| Crystal | Space group | System | Method | Remark | Formation enthalpy [eV] |
|---|---|---|---|---|---|
| ordered ZnS0.5Se0.5 | Pm, no. 6 | v_S[0] (site 2 of 3), 24-atom cell, chemical potentials of the pure elements | HSE06 | doubtful: it includes the strain energy of another functional's geometry | 3.94 |
| ScHf2Co4Si4 | C2/m, no. 12 | Hf_Co[0], 33-atom cell, chemical potentials of the pure elements | r²SCAN+rVV10 | doubtful: it includes the strain energy of another functional's geometry | 1.76 |
| HfNbO4 | P-421m, no. 113 | v_Nb[0], 24-atom cell, chemical potentials of the pure elements | OFR2 | doubtful: it includes the strain energy of another functional's geometry | 4.22 |
| TiNbWN3 | P-6, no. 174 | O_i[0], 36-atom cell, chemical potentials of the pure elements | BEEF-vdW | doubtful: it includes the strain energy of another functional's geometry | 4.58 |
| V3CoNi2Si3 | P3m1 | neutral Ni vacancy (next to 1 Si and 7 V), 36-atom cell, from the pure elements | SevenNet-0 (machine-learned potential) | - | 1.02 |
| Nb2Mo4IrAl | Pm, no. 6 | C_i[0], 32-atom cell, chemical potentials of the pure elements | PBEsol | - | 1.16 |
| ordered Cd0.5Hg0.25Zn0.25S | Pmm2, no. 25 | Zn_Cd[0], 32-atom cell, chemical potentials of the pure elements | LDA | doubtful: it includes the strain energy of another functional's geometry | -0.25 |
| Pb7S5Se2 | P-1, no. 2 | v_Pb[0] (site 2 of 4), 28-atom cell, chemical potentials of the pure elements | HSE06 | doubtful: it includes the strain energy of another functional's geometry | 2.71 |
| Ir2Al3 | P-3m1, no. 164 | Kr_i[0], 45-atom simulation cell, Al-rich chemical potentials | HSE06 | doubtful: it includes the strain energy of another functional's geometry | 3.67 |
| ordered In0.5Ga0.5Sb | R3m, no. 160 | Sb_Ga[0] (site 1 of 2), 32-atom cell, chemical potentials of the pure elements | HSE06 | doubtful: it includes the strain energy of another functional's geometry | 1.81 |
| Fe2Ge3 | P-4c2, no. 116 | v_Ge[0] (4-fold site), 40-atom simulation cell, Ge-rich chemical potentials | SOGGA | doubtful: it includes the strain energy of another functional's geometry | 3.50 |
| CaPtCuGa2 | I-4m2, no. 119 | Ga_Cu[0], 25-atom cell, chemical potentials of the pure elements | r2SCAN | - | -0.26 |
| NbTi2Si3C6 | P3m1, no. 156 | v_Si[0] (site 2 of 3), 48-atom cell, chemical potentials of the pure elements | PBEsol | - | 4.96 |
| Fe2PtPdNi4 | P4/mmm, no. 123 | Fe_Pd[0], 32-atom cell, chemical potentials of the pure elements | r2SCAN | - | 0.18 |
| Sc4Ga3Ge | Pmm2, no. 25 | v_Sc[0] (next to 6 Ga and 1 Ge), 32-atom cell, chemical potentials of the pure elements | MACE-MPA-0 (machine-learned potential) | - | 2.82 |
| Cu2Cr3AsS8 | R-3m, no. 166 | v_Cr[0], 28-atom cell, chemical potentials of the pure elements | PBEsol | - | 3.77 |
| W3MoS2Se6 | P-6m2 | neutral Mo interstitial, 36-atom cell, from the pure elements | rVV10 | - | 3.16 |
| ordered Hf0.75Zr0.25S1.25Te0.75 | P3m1, no. 156 | S_i[0], 48-atom cell, chemical potentials of the pure elements | r²SCAN+D3(BJ)-ATM | doubtful: it includes the strain energy of another functional's geometry | 1.20 |
| La8SnBi3Te4 | R-3m, no. 166 | v_Te[0] (site 2 of 2), 32-atom cell, chemical potentials of the pure elements | PET-OMat-S (machine-learned potential) | - | 4.15 |
| HFeO2 | P1, no. 1 | v_O[0] (site 4 of 4), 32-atom cell, chemical potentials of the pure elements | optB88-vdW | doubtful: it includes the strain energy of another functional's geometry | 3.85 |
| BeZnSe2 | Cm, no. 8 | v_Be[0] (site 2 of 2), 32-atom cell, chemical potentials of the pure elements | r2SCAN | - | 3.83 |
| TiAlTa2C4 | P2/m, no. 10 | v_Ta[0] (site 2 of 2), 32-atom cell, chemical potentials of the pure elements | PET-OMAD-S (machine-learned potential) | - | 7.04 |
| Y5Sc3Sb8 | R-3m | neutral Sb vacancy (next to 3 Sc and 3 Y), 32-atom cell, from the pure elements | PET-OMat-S (machine-learned potential) | - | 3.01 |
| HfGaAl2 | I4/mmm, no. 139 | v_Hf[0], 36-atom cell, chemical potentials of the pure elements | optPBE-vdW | doubtful: it includes the strain energy of another functional's geometry | 2.48 |